crystal, space group, system, theory, remark, specific surface energy [J/m2]
V5RhPt4, "P4/mmm, tetragonal", "(101)-oriented surface, 10.6 Å film", PET-OMAD-S (machine-learned potential), "doubtful: the cell, or its vacuum, may be too small for this result", 2.80